* cation-codoped polar orthorhombic Hf0.5Zr0.5O2 containing Ge (6.25% of cation sites) and Ce (6.25% of cation sites), zero external stress, single Hf14Zr14Ge2Ce2O64 SQS cell, concerted ferroelectric switching via tetragonal geometry: r²SCAN+rVV10 mean travel of the anions relative to the cations 0.452 Å, effective charge of an anion over its travel -1.93 e
* AlAs8Ga7 (space group F-43m, No. 216), Be(Ga) center, ordered alloy, lattice site 4a, coordination shell As ×4 at avg. 2.46 Å, best-case growth for forming this defect, Δμ(Be) = -0.1 eV, Δμ(Ga) = -0.6 eV w.r.t. the pure elements: r²SCAN with HSE06 band edges (remark: not checked against measurements) formation energy with Fermi level at valence band top (charge -1) 0.56 eV, formation energy with Fermi level in mid gap -0.19 eV
* hydroxylated monoclinic HfO2 (-111) with terminal and bridging OH densities of 2.3 and 2.3 nm⁻² respectively, reaction O-H* + SiH3Cl → O-SiH3* + HCl (first ligand exchange), periodic cell with a 1.31 nm² cross section: rev-vdW-DF2//r²SCAN+rVV10 (remark: not checked against measurements; other bonds change too) reaction energy (from the separated reactants to the separated products) -0.14 eV, reaction energy (from the separated reactants to the adsorbed products, before desorption) -0.72 eV, desorption energy of the gaseous product 0.58 eV
* an O vacancy with added 2 F near the interface of amorphous ZrO2 on amorphous SiO2, 1.2 Å into the amorphous ZrO2 from interface 1: HISS (remark: one site in one model; the defect moves or rebonds away from this site; a lower structure may be missing; not checked against measurements) passivation reaction energy (negative if exothermic) exchanging atoms with F2 molecules (Fermi level at mid-gap of amorphous ZrO2) -6.68 eV, passivation reaction energy (negative if exothermic) from 2 HF, releasing H2 (Fermi level at mid-gap of amorphous ZrO2) -0.60 eV
* amorphous gallium zinc oxide with an atomic Ga:Zn ratio of 2:1, O atom (bonded to 3 Ga; 2.78 Å from the defect) at interstitial H (charge +1; as a hydroxyl; nearest metals Ga at 2.4 Å, Zn at 2.5 Å, Ga at 2.6 Å, Ga at 3.0 Å and Ga at 3.1 Å): HSE06 on r²SCAN geometries (remark: such values missed their lab check; a learned potential made the glass) quadrupole coupling C_Q of ¹⁷O 6.44 MHz
* amorphous gallium zinc oxide with an atomic Ga:Zn ratio of 1:1, O atom (bonded to 1 Ga and 2 Zn; 3.14 Å from the defect) at an O vacancy (charge 0; the missing O was bonded to 1 Ga and 3 Zn; nearest metals Zn at 1.6 Å, Zn at 1.6 Å, Zn at 1.9 Å, Ga at 2.2 Å and Ga at 3.2 Å): LAK on r²SCAN geometries (remark: such values missed their lab check; a learned potential made the glass) quadrupole coupling C_Q of ¹⁷O 4.78 MHz
* Ti (space group P63/mmc), Li migration by the vacancy mechanism, on Ti's site, paired with a vacancy of Ti: optB86b-vdW on r²SCAN geometries (remark: not checked against measurements; a structure wasn't relaxed in its final electronic state) migration barrier (within the (001) plane) 0.49 eV, upper bound on the migration barrier (in all three dimensions) 0.61 eV, top of the highest hop in which the guest moves (above the lowest guest-vacancy pair) 0.45 eV, solute-vacancy binding energy (positive if they attract) 0.10 eV
* amorphous In-Ga oxide (In:Ga = 3:1), O atom (bonded to 3 In; 3.72 Å from the defect) at interstitial H (charge -1; as H on metal; nearest metals In at 1.9 Å, In at 2.0 Å, Ga at 2.7 Å, In at 3.2 Å and In at 3.2 Å): LAK on r²SCAN geometries (remark: such values missed their lab check; a learned potential made the glass; usually not the lowest form at this charge; includes a lasting rearrangement of the glass) quadrupole coupling C_Q of ¹⁷O 3.94 MHz
* the reaction Al(CH2CHCH2)(N(CH3)2)2* → Al(N(CH3)2)2* + CH2CHCH2* on Al-terminated Ni2Al3(10-11): rev-vdW-DF2 (remark: this method puts whole depositions too far uphill) reaction energy (each species adsorbed separately) -0.43 eV
* magnesium oxide (space group Fm-3m, No. 225), Ti(Mg)-V(Mg) associate, charge +1, spin 1/2, about Cs symmetry, nucleus: Mg with 6 O at 2.01 to 2.23 Å, 2.23 Å from the atom with the most spin: DD-PBE0 on HSE06 geometries (remark: HSE06, which gave the structure, may spread the hole too far) quadrupole coupling eQVzz/h of ²⁵Mg 6.73 MHz, net spin on the atom (in its Voronoi cell) 0.010 electrons
* stibnite Sb2S3 (space group Pnma), interstitial K, with the pure elements as reservoirs: rev-vdW-DF2 with HSE06 band edges (remark: a lower state may be missing; not converged with the cell's size; not checked against measurements) formation energy with Fermi level in mid gap -0.86 eV, most stable charge with Fermi level in mid gap 1 e
* Au diffusion in bulk Cu: RPBE (remark: the same calculation in r2SCAN missed its lab check) migration barrier of the pair of substitutional Au and a vacancy on Cu sites 0.70 eV
* rutile GeO2 (space group P42/mnm), Tc on Ge's site, charge +1, spin 1, about C2h symmetry, nucleus: Ge with 6 O at 1.87 to 1.95 Å, 3.48 Å from the atom with the most spin, mean of 2 alike: PBEsol on HSE06 geometries (remark: the ground state is unsure; the isotropic part lacks core polarization) isotropic ⁷³Ge hyperfine coupling a -3.69 MHz, axial ⁷³Ge hyperfine coupling b (A∥ = a + 2b) -0.22 MHz
* rhombohedral Bi2Te3 (space group R-3m), interstitial Pd, with the pure elements as reservoirs: rev-vdW-DF2 with HSE06 band edges (remark: a lower state may be missing; not checked against measurements) formation energy with Fermi level in mid gap 0.21 eV, most stable charge with Fermi level in mid gap 0.00 e
* gaseous Pt(CH3O)F5: ωB97M-V//ωB97X-D3(BJ) (remark: a species has a lower, rearranged form) ground-state spin multiplicity 3
* Si–H bond-breaking reaction of the model silicon cluster SiH(SiH3)(OH)-H with HF2⁻ in water, 1 M etchant, 3 more waters treated explicitly, associative channel: ωB97M-V/SMD//B3LYP-D4 (remark: this method missed its lab check) Gibbs energy barrier at 25 °C (largest rise from the reactants or any minimum reached first) 54.3 kJ/mol, log10 of the Eyring rate per bond in s⁻¹ (25 °C, 1 mol/L of etchant) 3.3, log10 of the second-order Eyring rate constant per bond in L mol⁻¹ s⁻¹ (25 °C, dilute limit) 3.3
* SiO2(101) (α-cristobalite, 4.9 Cl nm⁻²), O atom (in O3; bonded to O, and to Si of the surface) of reacted O3 (turned into ClO3 (with Cl from the slab, on Si)), coverage 0.61 × 10¹⁴ cm⁻²: PBEsol ΔSCF on r²SCAN+rVV10 geometries (remark: its lab check passed, but had no case like this; other products may be lower; less sure, as electrons probably drifted into a level that the hole pulls down) core-level O 1s binding energy (from the vacuum level of the adsorbate-free surface, calibrated to one measured line) 538.29 eV, core-level O 1s binding-energy shift (relative to the substrate's own line) -0.11 eV
* amorphous phase of In-Ga-Zn-O with 5:1:6 cation stoichiometry, O atom (bonded to 2 In and 2 Zn; 3.89 Å from the defect) at an O vacancy holding one H (charge +1; as H on metal; the missing O was bonded to 3 In; nearest metals In at 2.1 Å, In at 2.3 Å, In at 2.5 Å, Zn at 3.4 Å and In at 3.5 Å): DFT-r2SCAN (remark: not checked against measurements; a learned potential made the glass; without the cell's charged background, about 0.2 eV higher per unit of positive charge; with the core hole its sign may differ) initial-state O 1s binding-energy shift (relative to its element's mean in the defect-free film) -0.25 eV, initial-state O 1s binding-energy shift (relative to the same atom without the defect) 0.03 eV
* the reaction (CH3)2NNH2* → N(CH3)2* + NH2* on Ru(0001) precovered with 1.9 (Cp) per nm², 1.59 nm² cell: RPBE//rev-vdW-DF2 (remark: any barrier to entering the layer is left out) energy of the transition state relative to the gas-phase reactant 0.65 eV
* F-doped amorphous Ga-Zn-O (one F_O, Ga:Zn = 1:2), O site with d(O–Ga) = 1.85 Å and d(O–Zn) = 2.01, 2.01, 2.10 Å in the defect-free cell: HSE06 (relaxed in HSE06) (remark: a learned potential made the glass; not checked against measurements; one site in one model; may include the glass's own relaxation) transition level below conduction band (+1/-1) 0.04 eV
* bare Mo(110), intact adsorbed Si(nPr)(OMe)3, coverage 0.65 per nm²: r²SCAN on r²SCAN+rVV10 geometries (remark: at best metastable, as a reacted form is lower) work function with the adsorbate 3.08 eV
* cubic aluminum antimonide, Ba(Al) center, chemical potentials referenced to the elemental phases: r²SCAN+rVV10 with HSE06 band edges (remark: not converged with the cell's size; not checked against measurements) formation energy with Fermi level in mid gap 0.87 eV, most stable charge with Fermi level in mid gap -1 e
* tetragonal (P42/nmc) Hf0.5Zr0.5O2 with Er on 6.25% of the cation sites and compensating vacancies on 1.56% of the O sites, clamped to the polar phase's (001) plane at 0% biaxial strain, in its own lowest orientation, one quasi-random Hf15Zr15Er2O63 cell: DFT-PBEsol (remark: the same calculation in r2SCAN+rVV10 missed its lab check; the tetragonal cell is distorted, and is tetragonal only on average) energy relative to the polar Pca21 film 27.6 meV per formula unit
* hydrogen transfer from cyclo[C(CH3)(NCH3)N(CH3)SiH2]* to the Ni/Si-terminated NiSi(010) surface (axes b < a < c), giving cyclo[C(CH3)(NCH3)N(CH3)SiH]* + H*: harmonic transition-state theory on optB88-vdW//rev-vdW-DF2 (remark: the same calculation in rev-vdW-DF2 missed its lab check on barriers; a bond is so stretched that an adsorbate may be little more than its pieces; no saddle, as the path falls straight to the products) log10 of the forward rate constant in s⁻¹ (200 °C) 13.0, log10 of the forward rate constant in s⁻¹ (300 °C) 13.1, log10 of the forward rate constant in s⁻¹ (400 °C) 13.1